DFT results

compound, case, functional, GeCl restoring force (t = 148.96 fs) [eV/Å], GeCl restoring force (t = 174.03 fs) [eV/Å], GeCl restoring force (t = 203.47 fs) [eV/Å], GeCl restoring force (t = 243.37 fs) [eV/Å], GeCl restoring force (t = 288.73 fs) [eV/Å]
"Cl/Ge(100)-(2×1) (two Cl per dimer, one on each atom)", "recoil ejection of GeCl from the surface, kick 50° from the outward normal at a random open azimuth to the group GeCl as a whole, which has 3 Ge-Ge bonds to the surface and whose Ge lies 2.03 Å below the highest atom, 1.28 nm² cell at 0 K, one trajectory after a recoil of 10.4 eV", r2SCAN molecular dynamics, 0.90, 1.32, 1.35, 0.51, 0.18